Calculated properties

## gas-phase reaction Ru(tmm)(CO)2 + Si(OOH)(OSiH3)3 → RuH(OOSi(OSiH3)3)(tmm)(CO)2, second reactant: a molecular model of a hydroperoxide; surface modeled: silica; tmm: trimethylenemethane
ωB97X-D3(BJ) results
Ru Hirshfeld charge (first reactant): 0.34 e
second reactant's reacting H–O bond length: 0.97 Å
Mayer bond order (MBO) of the reactive H–O bond in the second reactant: 0.96

## indium monoarsenide (InAs) in F-43m, antiphase boundary on (110), after sliding sideways from the ideal structure
r2SCAN meta-GGA results
remark: not checked against measurements
planar fault energy: 440 mJ/m²

## amorphous In-Zn-O (In:Zn = 5:1) containing one interstitial O2 molecule, at a site beside a void where it rests at charge 0 as a triplet O2 molecule, with O bonded to In at 2.64 Å, and O bonded to In at 2.47 Å, Fermi level at the conduction band minimum, against O2 gas
HISS results
remark: a learned potential made the glass; not checked against measurements, and a related check on crystals missed; without dispersion; one site in one model; includes a lasting rearrangement of the glass
E^f (q = -2): -0.49 eV

## gas-phase WF4(NH2) fragmentation yielding WF4 and NH2
PBE0-D3(BJ)//ωB97X-D3(BJ) results
remark: not checked against measurements
dissociation energy at 0 K: 3.71 eV

## HfO2 in Pca21, B on O's site, on the 4a site with 3 Hf + 1 O neighbours at a mean 2.21 Å
r2SCAN meta-GGA results
Bader charge of the B atom in charge state -3: -1.83 e

## amorphous ternary oxide containing indium and zinc in a mole ratio of 1 to 1, O atom (bonded to 1 In and 3 Zn; 3.68 Å from the defect) at interstitial H (charge +1; as a hydroxyl; nearest metals Zn at 2.2 Å, Zn at 2.3 Å, In at 2.4 Å, Zn at 2.8 Å and In at 2.9 Å)
LAK on r2SCAN geometries results
remark: such values missed their lab check; a learned potential made the glass
¹⁷O quadrupole coupling constant (C_Q): 3.29 MHz

## Si(111) covered by 1 ML H (one per top Si atom), etch step (*Si)Ge(OH)3 + HF(g) + H2O(g) → *SiH + GeF(OH)3(g) + H2O(g) (HF breaking the last Ge-Si back bond, with H2O as the proton's relay), 1.15 nm² cell
r2SCAN+rVV10 results
ΔZPE of activation from the adsorbed state: -0.13 eV
zero-point energy correction to the transition-state energy, relative to the separated reactants: 0.08 eV
ZPVE correction to the pre-reaction co-adsorption energy of both molecules: 0.21 eV
ΔZPE of reaction (separated reactants → separated products): -0.01 eV

## niobium disilicide (NbSi2) in P6222, 0.2 at.% excess Si
PBEsol + dilute-defect thermodynamics results
remark: the same calculation in r2SCAN missed its lab check on diffusion in compounds; a lower path may exist
total effective activation energy (vacancy formation plus migration) for diffusion perpendicular to the c axis by Nb vacancies at 300 °C: 5.14 eV
apparent basal-plane diffusion activation energy at 300 °C, Nb antisite–vacancy complex mechanism, formation plus migration: 10.95 eV
apparent basal-plane diffusion activation energy at 300 °C, Si antisite–vacancy complex mechanism, formation plus migration: 4.50 eV
effective activation energy for divacancy-mediated diffusion in the basal plane at 300 °C (formation + migration): 6.10 eV
effective activation energy for Nb interstitial-mediated diffusion in the basal plane at 300 °C (formation + migration): 9.13 eV